According to r²SCAN+rVV10, Zr2BBr2 (R-3m) has a position of the reflectivity dip of 500 nm and a reflectance at the dip minimum of 16 %.
At the r²SCAN level, Ag3SbS3 (P21/c) shows an elastic stiffness constant C11 of 34.5 GPa, an elastic stiffness constant C12 of 23.0 GPa, an elastic stiffness constant C13 of 25.2 GPa, an elastic stiffness constant C22 of 46.3 GPa, an elastic stiffness constant C23 of 23.0 GPa and an elastic stiffness constant C33 of 44.4 GPa.